First-principles data

crystal	symmetry	system	functional	remark	result
NiAu2Sr2O2Se2	I4/mmm	-	PBEsol	-	formation energy -1.19 eV/atom
ordered Sc0.75Ga0.25N	I4/mmm	at 10 GPa	rSCAN	-	calculated smallest direct gap 0.894 eV
ZnHf4GeC2	P-6m2	-	PET-OMAD-S (machine-learned potential)	-	formation energy -0.75 eV/atom
RbSbO2	C2/c	-	DD-r2SCANH	-	calculated band gap 4.43 eV
MgCa2N6C6O6	R-3	-	PBEsol	-	volume 10.0 Å³/atom
ZnGeO3	Amm2	+1.6% uniaxial strain along [010]	r2SCAN	-	lattice constant a 2.999 Å; lattice constant b 5.656 Å; lattice constant c 8.401 Å; density 4.335 g/cm³; mean distance to the nearest neighbour 1.802 Å; shortest distance from Ge to its first shell of neighbours 1.728 Å
Mg2Se3O	P2_1	on the lattice of Mg2S3O	r2SCAN	without LO-TO splitting	highest zone-center phonon frequency 527 cm-1
SiP	I4mm	-	PBEsol	-	phonon-limited resistivity at 300 K 4.2 μΩ cm